Calculated properties

Q: What does LAK give for Cu3P in P6_3cm (DFT-r2SCAN optimised crystal structure)?
A: The Sharvin conductance per unit area through the (0001) plane is 0.0938 ×10¹⁵ S/m², the Sharvin conductance per unit area through the (10-10) plane is 0.104 ×10¹⁵ S/m², the Sharvin conductance per unit area through the (11-20) plane is 0.106 ×10¹⁵ S/m² and the Sharvin conductance per unit area through the (10-11) plane is 0.101 ×10¹⁵ S/m².

Q: What does ωB97M-V//ωB97X-D3(BJ) give for the I⁻ + SnF⁺ ion-pair channel of gas-phase SnFI under electron impact (remark: not checked against measurements)?
A: The thermochemical threshold Eth(0 K) is 6.99 eV.